DFT results

RuIrPd (P3m1, trigonal) by r2SCAN meta-GGA => plasma frequency 6.36 eV, root-mean-square Fermi velocity 4.51 ×10⁵ m/s, ρλ 6.18 ×10⁻¹⁶ Ω m², plasma frequency along the direction where it is lowest 4.28 eV, maximum plasma frequency 7.17 eV, best-axis ρλ 4.94 ×10⁻¹⁶ Ω m²